Relaxed structures from a DFT study of Ru on Au's site at the 1/2⟨110⟩ 60° dislocation in Au (Fm-3m)

They can include metastable forms and reference structures, such as a clean host or a free molecule. Learned potentials proposed many of the starting structures, and made any amorphous part.

The defect in the dipole's cell (Au629Ru), relaxed in PBEsol with the first 426 atoms held:
630
Lattice="43.9403 0 -0.7218 1.2405 28.2963 0.7132 0 0 8.6613" pbc="T T T"
Au 30.898 0.944 -0.379
Au 36.045 0.956 -0.277
Au 27.482 3.318 -0.309
Au 32.586 3.256 -0.284
Au 22.343 3.484 -0.265
Au 42.462 10.467 -0.264
Au 44.093 12.923 -0.321
Au 37.706 3.279 -0.156
Au 29.203 5.614 -0.243
Au 34.266 5.583 -0.192
Au 24.117 5.735 -0.234
Au 30.933 7.942 -0.177
Au 25.957 8.037 -0.189
Au 40.888 8.031 -0.162
Au 37.557 10.347 -0.157
Au 39.202 12.779 -0.186
Au 40.848 15.215 -0.201
Au 42.473 17.647 -0.219
Au 41.219 1.049 -0.068
Au 39.33 5.637 -0.109
Au 35.922 7.942 -0.146
Au 32.637 10.303 -0.128
Au 27.719 10.375 -0.126
Au 29.42 12.727 -0.066
Au 34.316 12.698 -0.105
Au 35.974 15.122 -0.09
Au 37.597 17.567 -0.061
Au 42.842 3.41 -0.025
Au 31.095 15.093 -0.016
Au 32.749 17.485 0.031
Au 39.181 20.022 -0.03
Au 34.386 19.933 0.081
Au 32.21 22.332 0.143
Au 37.485 22.38 0.122
Au 33.931 24.628 0.185
Au 3.418 10.666 0.269
Au 39.146 24.696 0.317
Au 30.442 26.945 0.264
Au 35.608 26.94 0.29
Au 1.867 8.208 0.388
Au 1.799 15.387 0.369
Au 40.818 26.998 0.543
Au 42.774 22.468 0.58
Au 0.494 5.775 0.713
Au 44.384 24.811 0.692
Au 2.457 1.239 0.805
Au 4.097 3.591 0.917
Au 33.466 0.942 1.093
Au 28.332 0.979 1.065
Au 7.662 1.351 1.085
Au 30.035 3.273 1.136
Au 35.143 3.259 1.212
Au 24.919 3.391 1.15
Au 19.751 3.582 1.217
Au 31.735 5.588 1.218
Au 26.666 5.664 1.198
Au 21.545 5.822 1.233
Au 5.761 5.899 1.224
Au 43.357 8.107 1.224
Au 40.011 10.398 1.245
Au 41.647 12.837 1.196
Au 43.294 15.285 1.17
Au 38.634 0.983 1.28
Au 9.334 3.659 1.262
Au 14.542 3.7 1.284
Au 36.798 5.597 1.295
Au 16.305 5.97 1.303
Au 33.429 7.931 1.283
Au 28.44 7.978 1.257
Au 38.409 7.977 1.301
Au 23.492 8.119 1.263
Au 18.646 8.322 1.307
Au 30.175 10.324 1.317
Au 35.1 10.313 1.308
Au 36.76 12.731 1.304
Au 38.409 15.168 1.304
Au 40.026 17.601 1.315
Au 41.597 20.023 1.274
Au 43.805 1.14 1.448
Au 40.27 3.332 1.357
Au 41.872 5.698 1.374
Au 11.007 5.981 1.366
Au 9.122 8.33 1.445
Au 13.89 8.419 1.369
Au 31.869 12.694 1.362
Au 33.537 15.089 1.395
Au 35.174 17.517 1.433
Au 10.721 10.801 1.496
Au 36.775 19.988 1.486
Au 4.005 22.616 1.545
Au 2.067 27.171 1.468
Au 5.866 10.718 1.619
Au 7.485 13.149 1.627
Au 9.132 15.587 1.625
Au 32.012 19.907 1.557
Au 7.477 20.34 1.625
Au 34.857 22.341 1.558
Au 31.326 24.63 1.641
Au 5.604 24.982 1.56
Au 7.237 27.334 1.633
Au 4.296 8.295 1.67
Au 4.246 15.476 1.737
Au 5.88 17.917 1.686
Au 2.531 20.204 1.712
Au 40.108 22.419 1.679
Au 36.535 24.66 1.654
Au 33.023 26.926 1.703
Au 0.971 10.565 1.813
Au 2.598 13.026 1.765
Au 0.98 17.745 1.847
Au 38.207 26.967 1.826
Au 41.772 24.726 1.986
Au 43.414 27.073 2.108
Au 1.488 3.501 2.22
Au 3.093 5.848 2.314
Au 5.052 1.319 2.366
Au 30.898 0.944 2.508
Au 36.045 0.956 2.61
Au 10.262 1.38 2.627
Au 27.482 3.318 2.578
Au 32.586 3.256 2.603
Au 22.343 3.484 2.622
Au 6.723 3.623 2.591
Au 29.203 5.614 2.644
Au 42.462 10.467 2.623
Au 44.093 12.923 2.566
Au 44.024 20.101 2.555
Au 37.706 3.279 2.731
Au 11.938 3.695 2.737
Au 17.148 3.66 2.698
Au 34.266 5.583 2.695
Au 24.117 5.735 2.653
Au 18.942 5.908 2.709
Au 30.933 7.942 2.711
Au 35.922 7.942 2.741
Au 25.957 8.037 2.698
Au 40.888 8.031 2.725
Au 21.054 8.219 2.725
Au 37.557 10.347 2.73
Au 39.202 12.779 2.701
Au 40.848 15.215 2.687
Au 42.473 17.647 2.668
Au 41.219 1.049 2.819
Au 39.33 5.637 2.779
Au 8.383 5.939 2.796
Au 13.651 5.997 2.784
Au 11.514 8.386 2.846
Au 16.263 8.397 2.781
Au 32.637 10.303 2.759
Au 27.719 10.375 2.761
Au 29.42 12.727 2.821
Au 34.316 12.698 2.782
Au 35.974 15.122 2.797
Au 37.597 17.567 2.826
Au 42.842 3.41 2.863
Au 13.146 10.839 2.897
Au 31.095 15.093 2.871
Au 32.749 17.485 2.918
Au 39.181 20.022 2.857
Au 1.439 22.538 2.922
Au 3.031 24.902 2.941
Au 6.713 8.3 2.967
Au 8.297 10.752 2.992
Au 9.92 13.196 3.019
Au 34.386 19.933 2.969
Au 32.21 22.332 3.03
Au 37.485 22.38 3.009
Au 6.548 22.679 3.028
Au 4.653 27.264 2.984
Au 5.044 13.1 3.134
Au 6.69 15.538 3.118
Au 8.333 17.971 3.086
Au 4.998 20.283 3.091
Au 33.931 24.628 3.072
Au 8.168 25.039 3.072
Au 3.418 10.666 3.156
Au 3.428 17.845 3.199
Au 39.146 24.696 3.204
Au 30.442 26.945 3.151
Au 35.608 26.94 3.177
Au 9.827 27.364 3.191
Au 1.867 8.208 3.275
Au 1.799 15.387 3.256
Au 40.818 26.998 3.43
Au 42.774 22.468 3.467
Au 0.494 5.775 3.6
Au 44.384 24.811 3.579
Au 2.457 1.239 3.692
Au 4.097 3.591 3.804
Au 33.466 0.942 3.98
Au 28.332 0.979 3.952
Au 7.662 1.351 3.972
Au 30.035 3.273 4.023
Au 24.919 3.391 4.037
Au 35.143 3.259 4.099
Au 19.751 3.582 4.104
Au 9.334 3.659 4.149
Au 31.735 5.588 4.105
Au 26.666 5.664 4.085
Au 21.545 5.822 4.12
Au 5.761 5.899 4.111
Au 28.44 7.978 4.144
Au 43.357 8.107 4.111
Au 40.011 10.398 4.132
Au 41.647 12.837 4.083
Au 43.294 15.285 4.057
Au 38.634 0.983 4.167
Au 40.27 3.332 4.244
Au 14.542 3.7 4.171
Au 36.798 5.597 4.182
Au 16.305 5.97 4.191
Au 33.429 7.931 4.17
Au 38.409 7.977 4.188
Au 23.492 8.119 4.15
Au 18.646 8.322 4.194
Au 30.175 10.324 4.204
Au 35.1 10.313 4.195
Au 31.869 12.694 4.249
Au 36.76 12.731 4.191
Au 38.409 15.168 4.191
Au 40.026 17.601 4.202
Au 41.597 20.023 4.161
Au 43.805 1.14 4.335
Au 41.872 5.698 4.261
Au 11.007 5.981 4.253
Au 9.122 8.33 4.332
Au 13.89 8.419 4.257
Au 33.537 15.089 4.282
Au 35.174 17.517 4.32
Au 10.721 10.801 4.383
Au 32.012 19.907 4.444
Au 36.775 19.988 4.373
Au 34.857 22.341 4.445
Au 4.005 22.616 4.433
Au 5.604 24.982 4.447
Au 2.067 27.171 4.355
Au 5.866 10.718 4.506
Au 7.485 13.149 4.514
Au 9.132 15.587 4.512
Au 7.477 20.34 4.512
Au 31.326 24.63 4.528
Au 36.535 24.66 4.541
Au 7.237 27.334 4.52
Au 4.296 8.295 4.557
Au 4.246 15.476 4.624
Au 5.88 17.917 4.573
Au 2.531 20.204 4.599
Au 40.108 22.419 4.566
Au 33.023 26.926 4.59
Au 0.971 10.565 4.7
Au 2.598 13.026 4.652
Au 0.98 17.745 4.734
Au 38.207 26.968 4.713
Au 41.772 24.726 4.873
Au 43.414 27.073 4.996
Au 1.488 3.501 5.107
Au 3.093 5.848 5.201
Au 5.052 1.319 5.253
Au 30.898 0.944 5.395
Au 44.024 20.101 5.442
Au 36.045 0.956 5.497
Au 10.262 1.38 5.514
Au 27.482 3.318 5.465
Au 32.586 3.256 5.49
Au 22.343 3.484 5.51
Au 6.723 3.623 5.478
Au 29.203 5.614 5.531
Au 24.117 5.735 5.54
Au 42.462 10.467 5.51
Au 44.093 12.923 5.453
Au 37.706 3.279 5.618
Au 11.938 3.695 5.624
Au 17.148 3.66 5.586
Au 34.266 5.583 5.582
Au 18.942 5.908 5.596
Au 30.933 7.942 5.598
Au 35.922 7.942 5.628
Au 25.957 8.037 5.586
Au 40.888 8.031 5.612
Au 21.054 8.219 5.612
Au 32.637 10.303 5.647
Au 37.557 10.347 5.617
Au 27.719 10.375 5.648
Au 39.202 12.779 5.588
Au 40.848 15.215 5.574
Au 42.473 17.647 5.555
Au 41.219 1.049 5.706
Au 39.33 5.637 5.666
Au 8.383 5.94 5.683
Au 13.651 5.997 5.671
Au 11.514 8.386 5.733
Au 16.263 8.397 5.668
Au 29.42 12.727 5.709
Au 34.316 12.698 5.669
Au 35.974 15.122 5.685
Au 37.597 17.567 5.713
Au 39.181 20.022 5.744
Au 42.842 3.41 5.75
Au 13.145 10.839 5.784
Au 31.095 15.093 5.758
Au 32.749 17.485 5.805
Au 1.439 22.538 5.809
Au 3.031 24.902 5.828
Au 6.713 8.3 5.855
Au 8.297 10.752 5.879
Au 9.92 13.196 5.906
Au 34.386 19.933 5.856
Au 32.21 22.332 5.917
Au 37.485 22.38 5.896
Au 6.548 22.679 5.916
Au 4.653 27.264 5.871
Au 3.418 10.666 6.043
Au 5.044 13.1 6.021
Au 6.69 15.538 6.005
Au 8.333 17.971 5.973
Au 4.998 20.283 5.978
Au 33.931 24.628 5.959
Au 8.168 25.039 5.959
Au 30.442 26.945 6.038
Au 1.799 15.387 6.143
Au 3.428 17.845 6.086
Au 39.146 24.696 6.091
Au 35.608 26.94 6.064
Au 9.827 27.364 6.078
Au 1.867 8.208 6.162
Au 40.818 26.998 6.317
Au 42.774 22.468 6.354
Au 0.494 5.775 6.487
Au 44.384 24.811 6.466
Au 2.457 1.239 6.579
Au 4.097 3.591 6.692
Au 28.332 0.979 6.839
Au 33.466 0.942 6.867
Au 7.662 1.351 6.859
Au 30.035 3.273 6.91
Au 24.919 3.391 6.925
Au 43.294 15.285 6.944
Au 35.143 3.259 6.987
Au 19.751 3.582 6.991
Au 9.334 3.659 7.037
Au 31.735 5.588 6.992
Au 26.666 5.664 6.973
Au 21.545 5.822 7.007
Au 5.761 5.899 6.998
Au 28.44 7.978 7.031
Au 23.492 8.119 7.038
Au 43.357 8.107 6.999
Au 40.011 10.398 7.019
Au 41.647 12.837 6.971
Au 41.597 20.023 7.048
Au 38.634 0.983 7.053
Au 40.27 3.332 7.131
Au 14.542 3.7 7.058
Au 36.798 5.597 7.069
Au 41.872 5.698 7.149
Au 11.007 5.981 7.14
Au 16.305 5.97 7.078
Au 33.429 7.931 7.057
Au 38.409 7.977 7.075
Au 18.646 8.322 7.081
Au 13.89 8.419 7.144
Au 30.175 10.324 7.091
Au 35.1 10.313 7.083
Au 31.869 12.694 7.136
Au 36.76 12.731 7.079
Au 38.409 15.168 7.079
Au 40.026 17.601 7.09
Au 43.805 1.14 7.223
Au 9.122 8.33 7.219
Au 33.537 15.089 7.17
Au 35.174 17.517 7.208
Au 2.067 27.171 7.242
Au 10.721 10.801 7.27
Au 32.012 19.907 7.332
Au 36.775 19.988 7.26
Au 34.857 22.341 7.333
Au 4.005 22.616 7.32
Au 5.604 24.982 7.334
Au 4.296 8.295 7.444
Au 5.866 10.718 7.393
Au 7.485 13.149 7.402
Au 9.132 15.587 7.399
Au 7.477 20.34 7.399
Au 31.326 24.63 7.415
Au 36.535 24.66 7.429
Au 7.237 27.334 7.407
Au 2.598 13.026 7.539
Au 4.246 15.476 7.511
Au 5.88 17.917 7.461
Au 2.531 20.204 7.486
Au 40.108 22.419 7.454
Au 33.023 26.926 7.478
Au 0.971 10.565 7.586
Au 0.98 17.745 7.621
Au 38.207 26.967 7.601
Au 41.772 24.726 7.76
Au 43.414 27.073 7.883
Au 1.488 3.502 7.994
Au 5.052 1.319 8.14
Au 3.093 5.848 8.088
Au 44.024 20.101 8.33
Au 10.262 1.38 8.401
Au 6.723 3.623 8.365
Au 11.938 3.695 8.511
Au 17.148 3.66 8.472
Au 18.942 5.908 8.483
Au 21.054 8.219 8.499
Au 8.383 5.939 8.569
Au 13.651 5.997 8.558
Au 11.514 8.386 8.62
Au 16.263 8.397 8.555
Au 6.713 8.3 8.741
Au 13.146 10.839 8.671
Au 1.439 22.538 8.695
Au 3.031 24.902 8.715
Au 8.297 10.752 8.766
Au 9.92 13.196 8.793
Au 6.548 22.679 8.802
Au 8.168 25.039 8.846
Au 4.653 27.264 8.757
Au 5.044 13.1 8.908
Au 6.69 15.538 8.892
Au 8.333 17.971 8.86
Au 4.998 20.283 8.865
Au 3.428 17.845 8.973
Au 9.827 27.364 8.965
Au 25.759 1.047 -0.359
Au 20.596 1.244 -0.286
Au 24.538 12.894 -0.034
Au 26.215 15.23 0.037
Au 21.35 15.466 0.078
Au 27.897 17.573 0.1
Au 23.065 17.777 0.146
Au 29.633 19.94 0.146
Au 24.824 20.122 0.203
Ru 19.929 20.294 0.221
Au 26.917 22.432 0.22
Au 28.716 24.678 0.229
Au 21.721 22.567 0.267
Au 23.507 24.841 0.304
Au 25.264 27.091 0.327
Au 20.109 27.286 0.395
Au 23.181 1.141 1.118
Au 18.012 1.332 1.192
Au 12.85 1.398 1.218
Au 25.274 10.453 1.324
Au 20.418 10.673 1.359
Au 15.573 10.834 1.416
Au 26.976 12.796 1.393
Au 22.106 13.01 1.428
Au 12.358 13.235 1.533
Au 17.242 13.204 1.471
Au 28.652 15.143 1.456
Au 23.783 15.339 1.505
Au 18.918 15.564 1.535
Au 30.321 17.504 1.512
Au 14.026 15.638 1.563
Au 25.477 17.676 1.573
Au 20.615 17.926 1.59
Au 10.792 18.01 1.618
Au 15.725 18.015 1.605
Au 27.242 20.022 1.621
Au 22.361 20.216 1.643
Au 12.463 20.394 1.637
Au 17.482 20.359 1.642
Au 29.552 22.366 1.625
Au 9.081 22.722 1.625
Au 24.315 22.515 1.692
Au 19.224 22.628 1.692
Au 14.145 22.738 1.703
Au 26.112 24.759 1.71
Au 10.733 25.062 1.704
Au 27.855 27.006 1.732
Au 20.95 24.937 1.769
Au 15.844 25.056 1.784
Au 22.684 27.195 1.807
Au 12.408 27.381 1.824
Au 17.546 27.348 1.856
Au 25.761 1.048 2.528
Au 20.597 1.245 2.601
Au 15.431 1.386 2.658
Au 22.841 10.559 2.782
Au 17.998 10.773 2.829
Au 24.538 12.894 2.853
Au 19.677 13.124 2.893
Au 14.799 13.24 2.942
Au 26.215 15.23 2.925
Au 21.349 15.471 2.961
Au 11.576 15.626 3.032
Au 16.471 15.609 2.991
Au 27.896 17.574 2.989
Au 23.044 17.797 3.033
Au 29.634 19.941 3.033
Au 13.258 18.026 3.05
Au 18.168 17.956 3.059
Au 24.82 20.124 3.085
Au 19.931 20.294 3.082
Au 9.966 20.378 3.069
Au 14.974 20.389 3.09
Au 26.92 22.433 3.107
Au 11.616 22.739 3.111
Au 28.718 24.679 3.116
Au 21.769 22.609 3.162
Au 16.688 22.712 3.156
Au 23.53 24.86 3.19
Au 18.404 24.997 3.218
Au 13.292 25.069 3.203
Au 25.271 27.098 3.213
Au 20.109 27.288 3.28
Au 14.98 27.38 3.298
Au 23.182 1.144 4.006
Au 18.013 1.331 4.08
Au 12.85 1.399 4.104
Au 25.274 10.456 4.212
Au 20.419 10.672 4.245
Au 15.572 10.832 4.304
Au 26.976 12.796 4.28
Au 22.106 13.015 4.316
Au 28.653 15.142 4.343
Au 12.357 13.235 4.42
Au 17.24 13.197 4.36
Au 23.779 15.346 4.389
Au 18.918 15.545 4.425
Au 30.322 17.504 4.398
Au 14.023 15.636 4.452
Au 25.469 17.68 4.458
Au 20.612 17.902 4.493
Au 10.793 18.01 4.505
Au 15.713 18.011 4.494
Au 27.242 20.022 4.508
Au 22.383 20.226 4.549
Au 12.466 20.395 4.524
Au 17.462 20.354 4.546
Au 29.557 22.366 4.511
Au 9.083 22.722 4.512
Au 24.331 22.517 4.581
Au 14.154 22.736 4.587
Au 19.224 22.659 4.602
Au 26.118 24.762 4.598
Au 10.733 25.063 4.591
Au 27.858 27.007 4.62
Au 20.953 24.951 4.657
Au 15.85 25.052 4.668
Au 22.687 27.201 4.696
Au 17.546 27.348 4.741
Au 12.408 27.382 4.711
Au 25.761 1.049 5.416
Au 20.597 1.244 5.489
Au 15.432 1.385 5.546
Au 22.842 10.557 5.668
Au 17.997 10.772 5.716
Au 24.537 12.897 5.74
Au 19.678 13.12 5.782
Au 14.799 13.24 5.831
Au 26.215 15.231 5.809
Au 21.348 15.474 5.859
Au 11.577 15.625 5.92
Au 16.472 15.61 5.88
Au 27.896 17.574 5.872
Au 23.044 17.796 5.926
Au 13.257 18.026 5.94
Au 18.168 17.958 5.932
Au 29.634 19.941 5.92
Au 24.82 20.124 5.982
Au 19.929 20.305 6.023
Au 9.966 20.378 5.956
Au 14.973 20.39 5.986
Au 26.921 22.433 5.993
Au 21.769 22.61 6.034
Au 11.617 22.74 5.997
Au 16.689 22.711 6.048
Au 28.718 24.679 6.003
Au 23.53 24.861 6.079
Au 18.402 25 6.116
Au 13.292 25.069 6.087
Au 25.271 27.098 6.101
Au 20.11 27.285 6.17
Au 14.979 27.383 6.184
Au 23.181 1.14 6.894
Au 18.013 1.331 6.966
Au 12.849 1.4 6.991
Au 25.274 10.455 7.098
Au 20.419 10.672 7.132
Au 15.573 10.833 7.191
Au 26.976 12.797 7.167
Au 22.107 13.012 7.201
Au 17.241 13.203 7.248
Au 28.652 15.143 7.23
Au 12.358 13.235 7.308
Au 23.783 15.342 7.276
Au 14.026 15.638 7.34
Au 18.918 15.561 7.314
Au 30.321 17.504 7.285
Au 25.478 17.677 7.341
Au 20.613 17.932 7.399
Au 10.792 18.009 7.392
Au 15.725 18.017 7.383
Au 27.242 20.022 7.394
Au 12.464 20.394 7.411
Au 29.553 22.365 7.399
Au 9.082 22.722 7.399
Au 22.363 20.223 7.455
Au 17.481 20.362 7.452
Au 24.315 22.516 7.471
Au 19.221 22.635 7.508
Au 14.147 22.738 7.471
Au 26.112 24.759 7.487
Au 20.949 24.935 7.546
Au 10.733 25.062 7.478
Au 27.856 27.005 7.508
Au 15.844 25.058 7.551
Au 22.683 27.194 7.584
Au 17.546 27.349 7.629
Au 12.409 27.381 7.598
Au 15.432 1.384 8.433
Au 22.842 10.557 8.555
Au 17.998 10.773 8.603
Au 19.677 13.122 8.668
Au 14.801 13.245 8.717
Au 11.577 15.626 8.807
Au 16.482 15.629 8.767
Au 13.257 18.026 8.825
Au 18.196 18.005 8.828
Au 9.966 20.378 8.843
Au 14.967 20.39 8.869
Au 11.615 22.74 8.884
Au 16.662 22.728 8.935
Au 18.398 25.003 9
Au 13.292 25.068 8.975
Au 14.978 27.383 9.072

The defect in the perfect supercell (Au242Ru), relaxed in PBEsol with the first 39 atoms held:
243
Lattice="22.5026 0 1.4436 12.5015 21.2157 1.4436 0 0 8.6613" pbc="T T T"
Au 7.501 7.072 1.444
Au 9.168 9.429 1.444
Au 8.334 4.715 2.887
Au 10.001 7.072 2.887
Au 6.667 9.429 2.887
Au 11.668 9.429 2.887
Au 18.336 11.787 2.887
Au 23.336 11.787 2.887
Au 20.002 14.144 2.887
Au 21.669 16.501 2.887
Au 7.501 7.072 4.331
Au 9.168 9.429 4.331
Au 20.836 11.787 4.331
Au 25.836 11.787 4.331
Au 22.503 14.144 4.331
Au 8.334 4.715 5.774
Au 10.001 7.072 5.774
Au 6.667 9.429 5.774
Au 11.668 9.429 5.774
Au 18.336 11.787 5.774
Au 23.336 11.787 5.774
Au 20.002 14.144 5.774
Au 21.669 16.501 5.774
Au 7.501 7.072 7.218
Au 9.168 9.429 7.218
Au 20.836 11.787 7.218
Au 25.836 11.787 7.218
Au 22.503 14.144 7.218
Au 8.334 4.715 8.661
Au 10.001 7.072 8.661
Au 6.667 9.429 8.661
Au 11.668 9.429 8.661
Au 18.336 11.787 8.661
Au 23.336 11.787 8.661
Au 20.002 14.144 8.661
Au 21.669 16.501 8.661
Au 20.836 11.787 10.105
Au 25.836 11.787 10.105
Au 22.503 14.144 10.105
Au 2.477 0 1.437
Au 7.498 -0.001 1.443
Au 12.509 0.002 1.443
Au 17.54 -0.001 1.423
Au 19.183 2.317 1.425
Au 4.163 2.352 1.44
Au 9.167 2.356 1.444
Au 14.169 2.355 1.445
Au 5.834 4.711 1.442
Au 10.835 4.712 1.443
Au 15.836 4.712 1.445
Au 12.503 7.07 1.443
Au 17.504 7.063 1.443
Au 14.168 9.43 1.443
Au 10.835 11.791 1.443
Au 15.834 11.787 1.443
Au 12.497 14.155 1.443
Au 14.164 16.504 1.445
Au 4.989 -0.001 2.886
Au 10.003 0.001 2.886
Au 15.023 0.001 2.881
Au 16.68 2.347 2.881
Au 1.671 2.354 2.885
Au 6.663 2.353 2.886
Au 11.672 2.355 2.888
Au 21.676 2.361 2.895
Au 3.335 4.712 2.885
Au 13.337 4.712 2.888
Au 18.343 4.691 2.881
Au 23.336 4.714 2.885
Au 5.001 7.069 2.887
Au 15.004 7.068 2.887
Au 20.001 7.064 2.885
Au 25.002 7.069 2.886
Au 16.669 9.426 2.888
Au 21.667 9.427 2.886
Au 26.668 9.427 2.887
Au 8.336 11.788 2.887
Au 13.333 11.791 2.887
Au 28.336 11.787 2.887
Au 14.998 14.148 2.887
Au 25.004 14.147 2.887
Au 30.004 14.148 2.886
Au 10.001 14.151 2.885
Au 11.659 16.526 2.882
Au 16.665 16.503 2.888
Au 26.671 16.508 2.887
Au 31.667 16.515 2.885
Au 13.318 18.87 2.881
Au 18.331 18.861 2.888
Au 23.337 18.862 2.889
Au 28.347 18.867 2.884
Au 33.317 18.894 2.865
Au 2.477 0 4.334
Au 7.498 -0.001 4.33
Au 12.512 0.001 4.33
Au 22.485 0.005 4.33
Au 19.18 2.342 4.328
Au 4.16 2.352 4.331
Au 9.168 2.356 4.329
Au 14.18 2.351 4.33
Au 5.834 4.71 4.33
Au 10.835 4.713 4.33
Au 15.843 4.704 4.329
Au 20.834 4.716 4.329
Au 12.502 7.071 4.33
Au 17.506 7.059 4.329
Au 22.502 7.073 4.33
Au 14.169 9.428 4.33
Au 19.168 9.425 4.33
Au 24.169 9.43 4.331
Au 10.835 11.791 4.33
Au 15.834 11.789 4.33
Au 17.5 14.146 4.33
Au 27.503 14.146 4.33
Au 12.496 14.158 4.331
Au 14.159 16.512 4.33
Au 19.168 16.503 4.331
Au 24.169 16.505 4.331
Au 29.166 16.501 4.331
Au 15.822 18.865 4.329
Au 20.834 18.86 4.332
Au 25.842 18.864 4.329
Au 30.828 18.851 4.34
Au 32.503 21.213 4.3
Au 4.991 -0.002 5.773
Au 10.003 0.001 5.774
Au 15.024 0.001 5.779
Au 20.001 0.004 5.799
Au 1.656 2.35 5.775
Au 16.684 2.347 5.777
Au 6.665 2.354 5.772
Au 11.671 2.355 5.772
Au 21.677 2.366 5.763
Au 3.332 4.708 5.774
Au 13.337 4.713 5.772
Au 18.343 4.691 5.777
Au 23.339 4.715 5.773
Au 5 7.068 5.774
Au 15.005 7.069 5.772
Au 20.001 7.065 5.775
Au 25.002 7.069 5.774
Au 16.67 9.425 5.773
Au 21.667 9.427 5.775
Au 26.668 9.426 5.774
Au 8.335 11.789 5.775
Au 13.334 11.791 5.773
Au 28.335 11.785 5.774
Au 14.998 14.149 5.772
Au 25.003 14.146 5.775
Au 30.003 14.142 5.774
Au 10.002 14.152 5.775
Au 11.659 16.526 5.777
Au 16.666 16.504 5.772
Au 26.668 16.504 5.776
Au 31.67 16.5 5.774
Au 13.321 18.87 5.777
Au 18.331 18.861 5.772
Au 23.339 18.862 5.774
Au 28.331 18.862 5.775
Au 33.324 18.875 5.772
Au 30.019 21.212 5.772
Au 7.497 -0.002 7.218
Au 12.509 0.002 7.216
Au 17.542 0.005 7.236
Au 22.463 0.003 7.235
Au 19.187 2.323 7.236
Au 4.163 2.351 7.216
Au 9.166 2.356 7.216
Au 14.17 2.355 7.213
Au 5.832 4.71 7.217
Au 10.836 4.713 7.216
Au 15.837 4.712 7.213
Au 20.837 4.701 7.218
Au 12.503 7.071 7.217
Au 17.505 7.062 7.216
Au 22.501 7.067 7.218
Au 14.169 9.43 7.217
Au 19.168 9.425 7.218
Au 24.168 9.428 7.218
Au 10.835 11.791 7.217
Au 15.835 11.787 7.217
Au 17.5 14.146 7.217
Au 27.504 14.146 7.219
Au 12.498 14.154 7.217
Au 14.165 16.505 7.213
Au 19.167 16.504 7.217
Au 24.169 16.505 7.219
Au 29.169 16.502 7.219
Au 15.833 18.861 7.214
Au 20.835 18.86 7.217
Au 25.839 18.864 7.22
Au 30.829 18.855 7.208
Au 4.992 -0.002 8.661
Au 10.003 0.002 8.66
Au 15.017 0.004 8.659
Ru 20.001 0.001 8.659
Au 1.656 2.349 8.657
Au 21.645 2.321 8.662
Au 6.666 2.353 8.66
Au 11.668 2.356 8.66
Au 16.659 2.366 8.661
Au 3.33 4.708 8.659
Au 13.336 4.712 8.66
Au 18.339 4.698 8.66
Au 23.326 4.697 8.659
Au 4.999 7.069 8.66
Au 15.003 7.071 8.66
Au 20.002 7.063 8.661
Au 24.999 7.066 8.661
Au 16.67 9.426 8.661
Au 21.668 9.426 8.661
Au 26.669 9.429 8.661
Au 8.335 11.79 8.661
Au 13.333 11.791 8.661
Au 28.338 11.789 8.662
Au 14.999 14.146 8.661
Au 25.005 14.147 8.662
Au 10.001 14.153 8.661
Au 30.006 14.151 8.663
Au 11.663 16.519 8.659
Au 16.666 16.504 8.661
Au 26.673 16.508 8.663
Au 31.671 16.519 8.663
Au 13.342 18.852 8.658
Au 18.334 18.86 8.662
Au 23.336 18.863 8.661
Au 28.346 18.867 8.664
Au 33.321 18.9 8.675
Au 14.984 21.212 8.661
Au 20.834 4.698 10.102
Au 22.499 7.065 10.103
Au 19.168 9.426 10.105
Au 24.167 9.426 10.104
Au 17.5 14.145 10.104
Au 27.506 14.149 10.105
Au 19.167 16.503 10.106
Au 24.171 16.506 10.105
Au 29.179 16.519 10.106
Au 15.831 18.861 10.107
Au 20.836 18.86 10.105
Au 25.839 18.865 10.106
Au 30.859 18.897 10.102
Au 34.963 21.212 11.527
